Q: What does r2SCAN give for Mo3Ru [Pm-3n]?
A: The formation energy per atom is 0.06 eV/atom.

Q: What does HSE06 give for La24ScTi7O48 [No. 8]?
A: The formation energy per atom is -3.42 eV/atom.

Q: What does r2SCAN give for LiCaGaN2 [No. 14]?
A: The formation energy per atom is -0.87 eV/atom.

Q: What does r2SCANh give for wurtzite InAs [P63mc]?
A: The formation energy per atom is -0.41 eV/atom.
In the lab, InAs (F-43m) shows a formation enthalpy of -58.6 kJ/mol (298 K).

Task: estimate the r2SCANh result for YAsS [No. 62].
Answer: formation energy per atom -1.82 eV/atom

Task: estimate the r2SCAN+rVV10 result for BaInAlSe4 [No. 125].
Answer: formation energy per atom -1.38 eV/atom

Q: What does r2SCAN give for ReBe16Sn15As32 [No. 81]?
A: The formation energy per atom is -0.21 eV/atom.

Q: What does r2SCAN give for Y6Bi17TcO36 [No. 1]?
A: The formation energy per atom is -1.86 eV/atom.